Calculated properties

Formula, Space group, Method, Remark, Result
zinc germanium phosphide (110)/rhombohedral lanthanum aluminate (11-20) junction, -, r2SCAN+rVV10, -, work of separation 1.44 J/m²; shortest distance across 1.89 Å; interface dipole 1.70 eV
platinum (111) on top of cubic perovskite-structured potassium tantalate (110), -, r2SCAN+rVV10, -, spacing 1.82 Å
potassium (110) on top of fluorite-structured strontium fluoride (111), -, r2SCAN+rVV10 with HSE06 band edges, -, electron barrier 1.40 eV
P4/nmm CuMnAs(001) on P4/nmm ZrSiSe(001), -, r2SCAN+rVV10, -, work of separation 1.49 J/m²; shortest distance across 2.47 Å; contact potential 0.185 eV
calcium pyrovanadate (001)/gallium arsenide (110) junction, -, r2SCAN+rVV10, -, work of separation 0.428 J/m²; shortest distance across 1.96 Å; interface dipole -0.884 eV
cobalt (0001) on top of fluorite-structured lead fluoride (110), -, r2SCAN+rVV10 with HSE06 band edges, -, electron barrier 2.20 eV
P-3m1 ZrS2(0001) on P63/mmc MoSe2(0001), -, r2SCAN+rVV10 with HSE06 band edges, -, valence offset (film less substrate) -1.45 eV; conduction offset (film less substrate) -1.18 eV
InPS4 (100) covered by SrHg (100), -, r2SCAN+rVV10 with HSE06 band edges, this method failed a lab check: a barrier's change between two metals on one substrate, electron barrier 1.35 eV; hole barrier 2.12 eV
zinc indium telluride (100) covered by palladium (100), -, r2SCAN+rVV10 with HSE06 band edges, this method failed a lab check: a barrier's change between two metals on one substrate, electron barrier 1.42 eV; hole barrier 0.0257 eV
film of TlErS2 (0001) on copper indium sulfide (101), -, r2SCAN+rVV10 with HSE06 band edges, 4f levels left out, valence offset (film less substrate) 1.34 eV; conduction offset (film less substrate) 1.96 eV
NbW in contact with amorphous silica, -, r2SCAN with HSE06 band edges, a learned potential made the glass; doubtful, hole barrier 5.43 eV
junction between gallium antimonide and In0.5Al0.4375Ga0.0625As (substrate: InAs(001)), -, HSE06+SOC, -, electron barrier from the first layer into the second -0.398 eV; hole barrier from the first layer into the second 0.691 eV; computed first layer's gap 0.610 eV; computed second layer's gap 0.902 eV
film of Ge2As2Te5 (0001) on potassium trisulfide (110), -, r2SCAN+rVV10 with HSE06 band edges, -, valence offset (film less substrate) 0.262 eV; conduction offset (film less substrate) -1.65 eV
scandium monoselenide (100)/copper (100) junction, -, r2SCAN+rVV10, -, work of separation 1.44 J/m²; shortest distance across 2.47 Å; contact potential -1.41 eV
"Sr2GeSe4 (100) covered by LaPd3 (110), lattice match 2", -, r2SCAN+rVV10 with HSE06 band edges, this method failed a lab check: a barrier's change between two metals on one substrate, electron barrier 0.476 eV; hole barrier 2.16 eV
Tl2ZrO3, Pnma, DFT-r2SCAN, -, bulk modulus 34 GPa
tantalum (110)/silicon diselenide (010) junction, -, r2SCAN+rVV10, this method failed a lab check: work of separation, work of separation 2.80 J/m²
zinc hexafluorostannate (01-12) covered by titanium disilicide (010) (Fddd), -, r2SCAN+rVV10 with HSE06 band edges, this method failed a lab check: a barrier's change between two metals on one substrate, electron barrier 1.10 eV; hole barrier 5.23 eV
I-42d ZnSnAs2(110) on F-43m InP(110), -, r2SCAN+rVV10, -, work of separation 1.63 J/m²; shortest distance across 2.34 Å; interface dipole 0.0456 eV
"manganese aluminum (201)/MgMoN2 (0001) junction, lattice match 3", -, r2SCAN+rVV10, this method failed a lab check: work of separation, work of separation 2.43 J/m²
iridium (100)/molybdenum ditelluride monolayer, -, r2SCAN+rVV10 with HSE06 band edges, "this method failed a lab check: a barrier's change between two contacts, against spectra", electron barrier 0.785 eV; hole barrier 0.591 eV
P4/nmm CaHI(001) on Fm-3m BaS(100), -, r2SCAN+rVV10 with HSE06 band edges, -, valence offset (film less substrate) -1.69 eV; conduction offset (film less substrate) -0.836 eV
CoNiSi4, R-3m, DFT-r2SCAN, -, volume 12.7 Å³/atom
R-3 NiTiO3(10-11) on I41/amd NbBO4(110), -, r2SCAN+rVV10, -, work of separation 1.86 J/m²; shortest distance across 1.94 Å
Zn3Sn on amorphous HfO2, -, r2SCAN with HSE06 band edges, a learned potential made the glass; doubtful, hole barrier 3.89 eV
"film of lanthanum copper oxysulfide (001) on antimony trisulfide (101), lattice match 2", -, r2SCAN+rVV10 with HSE06 band edges, -, valence offset (film less substrate) 1.21 eV; conduction offset (film less substrate) 2.28 eV
Im-3m Ta(110) on P63/mmc WS2(0001), -, r2SCAN+rVV10 with HSE06 band edges, this method failed a lab check: a barrier's change between two metals on one substrate, electron barrier 0.702 eV; hole barrier 0.802 eV
Y3TaO7, C2221, DFT-r2SCAN, -, shear modulus 87 GPa; Young's modulus 218 GPa
gold (111)/potassium sulfide (111) junction, -, r2SCAN+rVV10, -, shortest distance across 3.14 Å; interface dipole 2.01 eV
P-3m1 SrMg2Bi2(0001) on P63/mmc Al5C3N(0001), -, r2SCAN+rVV10 with HSE06 band edges, -, valence offset (film less substrate) 1.76 eV; conduction offset (film less substrate) 0.0186 eV
Ge2ON2 (110)/iridium trifluoride (01-12) junction, -, r2SCAN+rVV10, -, work of separation 2.05 J/m²; shortest distance across 1.86 Å; interface dipole -2.57 eV
ZnSc2O4, Pnma, DFT-r2SCAN, -, volume 11.9 Å³/atom